Calculated properties

DFT (r2SCAN) predicts that Tl3SrCd2F9 (P-3m1) has a formation energy of -2.56 eV/atom.

DFT (r2SCAN) gives Sc2Au4ZnGa (R-3m) a formation energy of -0.64 eV/atom.

DFT (r2SCAN) predicts that Ba7Sr2 (P-31m) has a formation energy of -0.01 eV/atom.

DFT (r2SCAN) predicts that YMgB (Cmcm) has a formation energy of -0.34 eV/atom.

DFT (r2SCAN) gives Tl2BaP4O12 (I-4) a formation energy of -2.35 eV/atom.

r2SCAN+rVV10 gives C12H10N4 (P21/c) a formation energy of 0.09 eV/atom.

DFT (r2SCAN) gives Sr3CuGe3 (C2/m) a formation energy of -0.60 eV/atom.

DFT (r2SCAN) predicts that Cu3SiSe2S2 (C2) has a formation energy of -0.44 eV/atom.

DFT (r2SCAN) gives Nb2In5 (P4/mbm) a formation energy of -0.14 eV/atom.

DFT (r2SCAN) gives LiPaCS (R-3m) a formation energy of -1.22 eV/atom.

DFT (r2SCAN) predicts that CaMgAgIn (F-43m) has a formation energy of -0.31 eV/atom.

r2SCAN+rVV10 predicts that CsNa5Te3 (Cmcm) has a formation energy of -1.12 eV/atom.

DFT (r2SCAN) gives Ca2Cu3ZnGa4 (P-4m2) a formation energy of -0.36 eV/atom.

DFT (r2SCAN) gives Sr2CaAg2Al7 (R-3m) a formation energy of -0.28 eV/atom.

DFT (r2SCAN) predicts that BaAg2Al2 (I4/mmm) has a formation energy of -0.22 eV/atom.

r2SCAN+rVV10 gives BaCe2CuSe5 (I4/mcm) a formation energy of -1.85 eV/atom.

r2SCAN+U gives NaTl4Np3O12 (I4/mmm) a formation energy of -2.21 eV/atom.

r2SCAN+U predicts that FeU3(PO4)6 (R3) has a formation energy of -2.77 eV/atom.

DFT (r2SCAN) gives SrIr2Sb2 (C2/m) a formation energy of -0.54 eV/atom.

r2SCAN+rVV10 gives K3Ac3PaS8 (R-3m) a formation energy of -2.12 eV/atom.

DFT (r2SCAN) gives ZrFeCo (Imma) a formation energy of -0.21 eV/atom.

DFT (r2SCAN) gives YAg2F5 (Pnma) a formation energy of -2.79 eV/atom.

DFT (r2SCAN) gives CuAuSb (P4/nmm) a formation energy of 0.02 eV/atom.

r2SCAN+rVV10 gives CsMnZrSe3 (Cmcm) a formation energy of -1.42 eV/atom.

DFT (r2SCAN) predicts that YRhIn4Ga (P4/mmm) has a formation energy of -0.52 eV/atom.

DFT (r2SCAN) gives Sc6Rh5Au (Cmmm) a formation energy of -1.00 eV/atom.

r2SCAN+rVV10 predicts that Zr2SbSe2 (R-3m) has a formation energy of -1.18 eV/atom.

r2SCAN+U+rVV10 gives Tl2MnI5 (P1) a formation energy of -0.59 eV/atom.

DFT (r2SCAN) predicts that CaLa2Mg3 (P4/mmm) has a formation energy of -0.11 eV/atom.

r2SCAN+rVV10 predicts that K6BrCl5 (C2/m) has a formation energy of -2.23 eV/atom.

DFT (r2SCAN) gives NiTiVS4 (Imma) a formation energy of -1.18 eV/atom.

r2SCAN+rVV10 predicts that MgB3O3(OH)5·5H2O (P-1) has a formation energy of -1.59 eV/atom.